Calculated properties

| Crystal | Case | Functional | Remark | Distance from Br to the nearest host atom [Å] | Coordination number of Br |
|---|---|---|---|---|---|
| added bromine atom in amorphous Ta36Si14N50 | strongest binding site per cell, averaged across cells | r2SCAN | a most stable site has a host atom moved to another place, and a lower one may have been missed; a learned potential made the glass | 2.66 | 9.7 |